| Compound | Case | Functional | Remark | Lowest-energy charge state throughout the monolayer MoS2 gap [e] |
|---|---|---|---|---|
| an O vacancy with added H and OH near the interface of amorphous SiO2 on monolayer MoS2 | 1.8 Å into the amorphous SiO2 from interface 1 | HSE06+D3(BJ) | one site in one model; shallow levels aren't counted; a lower structure may be missing | 0.00 |